Computed values

| Formula | Case | Method | Remark | Result |
|---|---|---|---|---|
| a-InGaZnO₄:H_i | structure 7, 168 atoms per cell | HSE06 | a learned potential made the glass; the activation energy is too high, to judge by measurements | percolation threshold energy for long-range hopping above the most stable site, charge state +1 1.22 eV |
| V_O in amorphous In-Zn-O (In:Zn = 5:1 at. ratio) | structure 6, 174 atoms per cell | HSE06 (relaxed in HSE06) | a learned potential made the glass; not checked against measurements | percolation threshold energy for long-range hopping above the most stable site, charge state +2 1.26 eV |